α-cristobalite SiO2(101) surface with 4.9 single silanol groups/nm², reaction O-Hf(OiPr)3* → O-Hf(OH)(OiPr)2* + MeCH=CH2 (alkene elimination; following O-H* + Hf(OiPr)4 → O-Hf(OiPr)3* + iPrOH; the grafted Hf is bonded to one O and one OH of the surface), 1.63 nm² surface cell
functional: r2SCAN+rVV10
change in outward dipole moment per cell from the pre-reaction to the post-reaction surface (any gaseous product removed): -0.02 e Å